Simulation summary

[r²SCAN on HSE06 geometries] wurtzite GaN in P63mc, As on N's site next to interstitial F, charge 0, spin 1/2, about Cs symmetry, nucleus: Ga with 3 N at 1.90 to 1.92 Å and 1 As at 2.31 Å, 2.31 Å from the atom with the most spin (remark: this charge is never the stable one; the isotropic part lacks core polarization; in a test radical the isotropic part was over 25% off the all-electron value): ⁶⁹Ga isotropic hyperfine coupling = 73.2 MHz, anisotropic part (A∥ − a_iso)/2 of the ⁶⁹Ga hyperfine interaction = 53.8 MHz
[r²SCAN ΔSCF on r²SCAN+rVV10 geometries] Si(111)-2×2 with adatoms plus rest atoms, clean, surface Si atom (bonded to 3 Si, and to Cl of the adsorbate; 0.2 Å above the adsorbate-free surface's top heavy atom) beside reacted SiH2Cl2 (split into ClH2Si (on Si) and Cl (on Si)), coverage 0.65 × 10¹⁴ cm⁻² (remark: its lab check passed, but had no case like this; the real surface's full reconstruction is left out; other products may be lower): Si 2p3/2 core-level binding energy (CLBE, from the surface's pre-adsorption vacuum level, aligned to one measured peak) = 105.11 eV, binding energy offset of the silicon 2p3/2 photoemission peak from the substrate's own peak = 1.04 eV, Si 2p3/2 CLS in the initial-state approximation, relative to the substrate peak = 1.05 eV, final-state contribution to the Si 2p3/2 core-level shift relative to the substrate peak = -0.01 eV
[rev-vdW-DF2] hydroxylated monoclinic HfO2(001), with 7.6 bridging OH per nm², band of the bend of OH bonded to two Hf (the highest in wavenumber of 4 such; 3 modes per cell) at the reacting site before the step O-H* + (O)2HfCl2* → (O)3HfCl* + HCl (earlier: HfCl4 binds at O-H and loses Cl as HCl, then the grafted group loses Cl as HCl to another O-H; one surface proton had also moved), 1.1 nm² cell (remark: not checked against measurements): IR intensity per cell with the field normal to the surface = 0.4 km/mol
[hybrid DFT (HSE06)] zinc-blende SiGe in F-43m, Pt on Si's site, an ordered alloy, charge +1, spin 1/2, about C3v symmetry, nucleus: Ge with 3 Si at 2.39 to 2.40 Å and 1 Pt at 2.42 Å, 2.42 Å from the atom with the most spin (remark: sensitive to the k-mesh; the isotropic part lacks core polarization): isotropic component of the germanium-73 hyperfine tensor = -40.5 MHz, ⁷³Ge dipolar hyperfine constant T (A∥ = a_iso + 2T) = -11.7 MHz
[r²SCAN on r²SCAN+rVV10 geometries] Br-doped HfS2 (P3̅m1), 2.08% Br_S, 6.2×10²⁰ cm⁻³, layered bulk, periodic dopants (q = 0), undoped r2SCAN+rVV10 cell, w/o SOC (remark: not checked against measurements): doping-induced valence band edge shift (aligned at the host cores) = -0.054 eV, remaining spectral weight at the top of the valence band = 98 %, fraction of the valence band edge state on bromine = 1.1 %, dopant-induced CB edge shift (host-core reference) = -0.027 eV, CBM spectral weight = 90 %, CBM weight on Br = 0.2 %
[rev-vdW-DF2] bare (0001)-oriented cobalt surface, ordered monolayer of the carboxylic acid C7H5F9O2 (R-COOH → RCOO* + ½ H2, R = 1H,1H,2H,2H-perfluorohexyl), 3.81 molecules per square nanometre, with 2 in the computational cell: tail gauche bond count = 0 per cell, mean molecule–substrate bond count = 2 per molecule, average O(molecule)–Co(surface) bond distance = 1.97 Å
[hybrid DFT (HSE06)] interstitial H in the Al2O3/Si(001) interface region, 0.2 Å into the amorphous Al2O3 from interface 1, the upper (001) face of Si against Al2O3, bonded to 1 O at charge +1, bonded to 1 Si at charge -1, Fermi level at the VBM of Si, against H2 molecules (remark: one site in one model; not checked against measurements): defect formation energy in charge state -1 = 1.19 eV
[harmonic transition-state theory on r²SCAN+rVV10//rev-vdW-DF2] reaction IrCl3* → IrCl2* + Cl* on Si-terminated IrSi(011) (axes b < a < c) precovered with 8.3 I per nm², cell cross-section 1.57 nm^2 (remark: the same calculation in rev-vdW-DF2 missed its lab check on clean surfaces' barriers; the layer rearranges into a higher form than its reference, and a lower one may exist; it may split as it lands; only an estimate, as no saddle converged; may be too fast, as any rise to the separated fragments isn't counted): base-10 logarithm of the forward reaction rate constant in s⁻¹ at 200 °C = 9.4, base-10 logarithm of the forward reaction rate constant in s⁻¹ at 300 °C = 10.0, base-10 logarithm of the forward reaction rate constant in s⁻¹ at 400 °C = 10.4
[r²SCAN+rVV10//rev-vdW-DF2] reaction Ru(acac)2(CO)2* → Ru(CH3C(O)CHC(CH2)O)(acac)(CO)2* + H* on Ru(10-15) precovered with 8.9 H per nm², 1.69 nm² cell, acac: acetylacetonate (remark: the same calculation in rev-vdW-DF2 missed its lab check on clean surfaces' barriers): activation energy from the adsorbed reactant = 0.54 eV
[PBEsol ΔSCF on r²SCAN+rVV10 geometries] OH-terminated α-cristobalite SiO2(101) bearing 4.9 single Si–OH groups per square nanometer, O atom (in C3H9O4Si; bonded to C and Si; accepting an H bond from O) of the adsorbed product of the step O-SiHMe(OEt)* + O3 → O-SiH(OEt)(OOOMe)* (earlier: SiHMe(OEt)2 binds at O-H and loses OEt as EtOH), coverage 0.61 × 10¹⁴ cm⁻² (remark: not checked against measurements; the product may have lower forms): core-level O 1s binding-energy shift (relative to O bonded to C and Si in gaseous SiHMe(OEt)2) = 0.50 eV
[r²SCAN+rVV10] CuCl(110) surface, reaction Cu* + Cl* + 2 NMe3(g) → Cu vacancy + CuCl(NMe3)2(g) at a top Cu atom (originally bonded to 3 Cl), 1.60 nm^2 surface supercell (remark: not checked against measurements; the whole slab distorted, so it may not be the real surface): overall reaction energy per atom removed = 0.46 eV
[r²SCAN+rVV10] GaMe3 adsorbed on amorphous Ta2O5 with 4.7 OH per nm², coverage 0.79 × 10¹⁴ cm⁻², molecular state (remark: one small patch, and a learned potential made the glass; the surface is metastable, as it has a lower form): min. d(Ga–O), adsorbate Ga to surface O = 2.06 Å, largest change in d(Ga–C) from the free to the adsorbed molecule = 0.028 Å
[DFT (r2SCAN)] amorphous In-Ga-O with In:Ga = 1:2, O atom (bonded to 3 Ga at 1.82 to 1.95 Å), quenched structure 7, no defects (remark: such values missed their lab check; a learned potential made the glass): ¹⁷O QCC (C_Q) = 5.43 MHz, electric field gradient asymmetry parameter = 0.43
[r²SCAN on r²SCAN+rVV10 geometries] SnO2 (amorphous), one Ne atom, at one cell's bottleneck, in a ring of 6 Sn and 6 O atoms, centred 1.53 Å from the nearest atom of the undisturbed glass, closest contact Ne to O 2.14 Å (remark: not checked against measurements; a learned potential made the glass; bonds of the glass change): activation energy of permeability (peak of the lowest-barrier path across the glass, gas-phase reference) = 2.64 eV, E_TS − E_min for diffusion (TS: highest point of the easiest path through the glass, min: lowest-energy site) = 2.64 eV
[hybrid DFT (HSE06)] zincblende GaAs, substitutional Pd impurity at the Ga site, charge 0, spin 3/2, about Td symmetry, nucleus: Ga with 4 As at 2.45 to 2.46 Å, 3.99 Å from the atom with the most spin, mean of 12 alike (remark: the ground state is unsure): ∫(ρ↑ − ρ↓) dV over the atom's Voronoi cell = 0.022 electrons, spin-up minus spin-down s occupation in the atom's PAW sphere = 0.002 electrons, p-orbital spin population in the atom's PAW sphere = 0.009 electrons, d-projected spin magnetization within the atom's PAW sphere = 0.007 electrons
[HSE06+D3(BJ)] Cl on an O dangling-bond site (one Hf backbond) near the interface of a-HfO2 on a MoS2 monolayer, 2.0 angstroms inside the HfO2 (amorphous) from interface 1 (remark: one site in one model): total spin moment in charge state 0 = 0.00 μB, nearest-neighbour distance of the Cl atom (Cl–Hf), q = 0 = 2.380 Å, net atomic charge on the Cl atom from IAO population analysis, charge state 0 = -0.39 e